- Al1 La1 Ni3 Zn1 (P2/m): r²SCAN shear elastic modulus 47.3 GPa, Young's modulus (Y) 125 GPa, Poisson coefficient 0.32, density 7.26 g cm⁻³, bulk modulus under hydrostatic loading 118 GPa, universal elastic anisotropy (A_U) 0.40
- Cl4 K2 V1 (I4/mmm): r2SCAN+U+rVV10 shifted to the HSE06 gap long-wavelength index of refraction 1.66, ε_inf 2.77, index of refraction at 589 nm 1.68, optical anisotropy Δn in the long-wavelength limit 0.004, double refraction for 589 nm light 0.005, Abbe number 44
- Ga3 Ni4 Sr2 (Cmce): r²SCAN shortest Ni–Ga distance 2.40 Å, shortest Sr–Ni distance 2.82 Å
- Hf1 In4 Pd5 (P4/mmm): r²SCAN stiffness coefficient c11 164 GPa, stiffness coefficient c12 124 GPa, stiffness coefficient c13 112 GPa, stiffness coefficient c33 166 GPa, stiffness coefficient c44 46.3 GPa, stiffness coefficient c66 66.2 GPa
- Ge2 Ir1 Rh1 Y1 (P4/nmm): r²SCAN principal component of the electric field gradient at the yttrium site 1.36 ×10²¹ V/m², η of the EFG at Y 0.00, principal component of the electric field gradient at the rhodium site -2.19 ×10²¹ V/m², η of the EFG at Rh 0.00
- Ni1 Ru5 V4 (P4/mmm): r²SCAN DOS at E_F 0.78 per eV per atom
- C4H8MnN2O6 (C2/c): HSE06 calculated band-gap energy 4.82 eV
- Mg3TaPd12 (P4/mmm): r²SCAN occupation n_5d per Ta atom 3.6, DOS-weighted average of E − E_F over occupied Ta 5d states -3.40 eV, occupation n_4d per Pd atom 9.4, DOS-weighted average of E − E_F over occupied Pd 4d states -2.73 eV